DFT results

At the BLYP level, the Ti-Nb-Bi compound Ti6NbBi [#38] shows a density of electronic states g(E) within roughly 0.4 eV on either side of the Fermi level of 1.267 states/eV per atom.